Simulation summary

At the HSE06+D3(BJ) level, Al2Sn2Si2O11 [No. 2] shows a conduction-band effective mass of 0.51 m_0. At the PBEsol+D3(BJ) level, Cd6Se2TeS3 [No. 1] shows a conduction-band effective mass of 0.09 m_0. According to DFT-HSE06, CdSiF6 [No. 148] has a conduction-band effective mass of 0.59 m_0. At the DFT-r2SCAN level, LuGa2AlO6 [No. 148] shows a conduction-band effective mass of 0.35 m_0. At the DFT-r2SCAN level, Sr2CaZr3N6 [C2/m] (remark: doubtful) shows a conduction-band effective mass of 0.29 m_0. At the DFT (LDA) level, Ba2ScAlO5 [No. 74] shows a conduction-band effective mass of 0.57 m_0. According to DFT-PBEsol, SrSc2S2Se2 [No. 66] has a conduction-band effective mass of 0.79 m_0. According to vdW-DF2, Si2STeSe2 [No. 8] has a conduction-band effective mass of 0.70 m_0. At the r2SCAN+D3(BJ) level, Hf2Zr2S3Se5 [No. 156] shows a conduction-band effective mass of 0.52 m_0. According to DFT-r2SCAN, CaSrBiAsO6 [R3] has a conduction-band effective mass of 0.49 m_0. According to DFT-HSE06, TiGe3N4O2 [No. 1] (remark: doubtful) has a conduction-band effective mass of 1.53 m_0. At the MGGAC level, MoInO4 [No. 65] (remark: doubtful) shows a conduction-band effective mass of 1.51 m_0.